Simulation summary

Task: estimate the r²SCAN result for a (010)-oriented surface of double perovskite LiLa₂MoO₆.
Answer: γ_surf 0.93 J/m2

Task: estimate the r²SCAN result for the (20-1) surface of thortveitite-type Sc2Ge2O7 in C2/m.
Answer: γ_surf 1.10 J/m2

Task: estimate the r²SCAN result for the (0001) surface of Tc4Co11Ge5 in R-3m.
Answer: γ_surf 2.08 J/m2

Q: What does r2SCAN+rVV10 give for a (201̄)-oriented surface of monoclinic Ta₂Te₃ in C2/m, #12?
A: The γ_surf is 0.19 J/m2.

Task: estimate the r2SCAN+rVV10 result for a (100)-oriented surface of stibnite antimony(III) sulfide in Pnma, #62.
Answer: γ_surf 0.23 J/m2

Task: estimate the r²SCAN result for a (111)-oriented surface of triclinic MnGa₂ in P1̄, #2.
Answer: γ_surf 1.10 J/m2

Task: estimate the r²SCAN result for a (221)-oriented surface of orthorhombic Gd₃AlO₆ in Cmc2₁, #36 (remark: may be polar).
Answer: γ_surf 1.26 J/m2

Q: What does r²SCAN give for a (111)-oriented surface of FeSi-type ruthenium monosilicide in P2₁3, #198 (remark: may be polar)?
A: The γ_surf is 2.47 J/m2.

Q: What does r²SCAN give for the (101) surface of Fe2Be in I4/mcm?
A: The γ_surf is 2.56 J/m2.

Task: estimate the r²SCAN result for a (0001)-oriented surface of rocksaline MgMoN₂.
Answer: γ_surf 2.73 J/m2

Q: What does r²SCAN give for a (101̄1)-oriented surface of rhombohedral Ca₃YNi₈ in R3m, #160?
A: The γ_surf is 1.26 J/m2.

Q: What does r²SCAN give for a (112̄2)-oriented surface of hexagonal NbAg₂ in P6/mmm, #191?
A: The γ_surf is 1.62 J/m2.

Task: estimate the r²SCAN result for a (110)-oriented surface of orthorhombic Cu₂ZnSe₂S in Cmc2₁, #36.
Answer: γ_surf 0.44 J/m2

Task: estimate the r²SCAN result for a (101̄0)-oriented surface of hexagonal LiBeSb in P6₃mc, #186.
Answer: γ_surf 0.67 J/m2

Q: What does r²SCAN give for a (202̄1)-oriented surface of hexagonal Zr₂Fe₃Si in P6₃/mmc, #194?
A: The γ_surf is 2.38 J/m2.

Task: estimate the r²SCAN result for a (112̄1)-oriented surface of hexagonal YPt₂B in P6₂22, #180.
Answer: γ_surf 1.75 J/m2

Q: What does r²SCAN give for the (001) surface of chalcopyrite NaPN2 in I-42d?
A: The γ_surf is 1.87 J/m2.

Task: estimate the r²SCAN result for the (112) surface of MoFeSi in Pnma.
Answer: γ_surf 2.20 J/m2

Q: What does r²SCAN give for a (011)-oriented surface of orthorhombic CaAl₂Se₂S₂ in Cccm, #66?
A: The γ_surf is 0.20 J/m2.

Task: estimate the r²SCAN result for a (110)-oriented surface of cubic Dy₄NiAl in F4̄3m, #216 (NSP calculation).
Answer: γ_surf 1.28 J/m2

Q: What does r²SCAN give for a (100)-oriented surface of cubic FeCo₁₀B₃ in Fm3̄m, #225?
A: The γ_surf is 2.72 J/m2.

Q: What does r²SCAN give for the (0001) surface of Mn3Pd5Sn2 in R-3m?
A: The γ_surf is 1.36 J/m2.

Q: What does r²SCAN give for a (100)-oriented surface of cubic Mg₃ZnO₄ in Pm3̄m, #221?
A: The γ_surf is 1.02 J/m2.

Task: estimate the r2SCAN+rVV10 result for a (101)-oriented surface of stibnite-type bismuth trisulfide.
Answer: γ_surf 0.36 J/m2